DFT results

Compound; Symmetry; Case; Method; Remark; Result
hexagonal Mo₂Co₃Ag; P6̄m2; -; MACE-MPA-0 (machine-learned potential); without LO-TO splitting; highest optical phonon frequency at Γ 188 cm⁻¹
NbS2F2; P-1; at 4 GPa; HSE06+D3(BJ); -; lowest zone-center optical phonon frequency (negative if imaginary) 134.5 cm⁻¹
tetragonal PbHg₄Se₂Te₃; I4̄m2; -; DFT (r2SCAN); -; mean atomic volume 35.2 Å3/atom
BeCdZn2S4; R3m; -; DFT (r2SCAN); -; calculated band gap Eg 2.26 eV